First-principles data

According to B3LYP, ordered AgCl$_{0.5}$Br$_{0.5}$ (space group No. 227) (remark: doubtful: it includes the strain energy of another functional's geometry) has a total-energy difference E − E(ordered R$\bar{3}$m) of 0.054 meV/atom.

At the LDA (VWN) level, TaNbC2 (space group Fd-3m) (remark: doubtful: it includes the strain energy of another functional's geometry) shows a total-energy difference E − E(ordered R$\bar{3}$m) of 0.008 meV/atom.